DFT results

According to r2SCAN+rVV10//rev-vdW-DF2, MoF<sub>6</sub>(g) + 6 SiH(CH<sub>3</sub>)<sub>3</sub>(g) → Mo(s) + 6 SiF(CH<sub>3</sub>)<sub>3</sub>(g) + 3 H<sub>2</sub>(g) (remark: this method missed its lab check, putting depositions too far uphill) has an electronic reaction energy ΔE<sub>r</sub> of -7.28 eV, a Gibbs reaction energy at 200 °C, all gases at 1 bar each of -8.47 eV, a Gibbs reaction energy at 300 °C, all gases at 1 bar each of -8.70 eV and a Gibbs reaction energy at 400 °C, all gases at 1 bar each of -8.93 eV.
According to PBEsol on HSE06 geometries, an O vacancy with added S (charge 0; 5.3 Å into the amorphous Al2O3 from the interface; nearest its centre are S at 0.0 Å, Al at 2.2 Å and Al at 2.3 Å) in a stack of amorphous Al<sub>2</sub>O<sub>3</sub> on an amorphous InGaZnO<sub>4</sub> substrate (remark: atoms' shifts narrowly missed their lab check; one small model of the interface) has an initial-state O 1s XPS shift produced by the defect at a single atomic site 2.9 Å from its center of -0.03 eV, an initial-state O 1s BE shift due to the defect for the atom with the lower of 2 distinct values 3.0 Å from its center of -0.12 eV, an initial-state O 1s core-level shift (CLS) in binding energy due to the defect for a single atom at 3.0 Å from its centre (higher in value of 2 inequivalent sites there) of 0.29 eV, a defect-induced O 1s core-level binding energy shift (initial-state approximation, mean of 2 atoms at 3.1 Å from the defect centre, lower-valued of 2 groups there) of 0.04 eV, an initial-state O 1s core-level shift (CLS) in binding energy due to the defect for a single atom at 3.1 Å from its centre (higher in value of 2 inequivalent sites there) of 0.29 eV and an initial-state Al 2p XPS shift produced by the defect at a single atomic site 3.2 Å from its center of 0.17 eV.
At the RPBE//r2SCAN+rVV10 level, the etch step *AsH + HCl(g) → Cl (on 1 Ga) + *AsH-H (HCl splitting its H-Cl bond; once the site has reacted with 1 HCl) on clean GaAs(110) surface (simulation cell of 1.35 nm²) (remark: not checked against measurements) shows an adsorption energy ΔE<sub>ads</sub> of the unreacted species (more negative = more strongly bound) of -0.16 eV and a ΔE<sub>rxn</sub> from isolated reactants to product of 0.07 eV.
According to harmonic transition-state theory on r2SCAN+rVV10//rev-vdW-DF2, the reaction Ni(Me-amd)2* → Ni(CH3NC(CH3)NCH2)(Me-amd)* + H* on Al/Ni-terminated NiAl(110) precovered with 21.9 Ni per nm² (1.64 nm² cell, Me-amd: N,N'-dimethylacetamidinate) (remark: the same calculation in rev-vdW-DF2 missed its lab check on clean surfaces' barriers; the surface itself rearranges; may include the slab's own magnetism; the program warned about an electronic state; may be too fast, as any rise to the separated fragments isn't counted) has a log10 of the forward rate constant in s⁻¹ at 200 °C of 9.4, a log10 of the forward rate constant in s⁻¹ at 300 °C of 10.1 and a log10 of the forward rate constant in s⁻¹ at 400 °C of 10.7.